Simulation summary

Mg3La2Pd2 (space group C2/m), (100) surface plane, thickness t = 4.8 Å by r2SCAN+SOC -> workfunction 2.58 eV
SrPtGa3 (space group Cmcm), (100) surface plane, thickness t = 9.4 Å by GAM -> workfunction 3.67 eV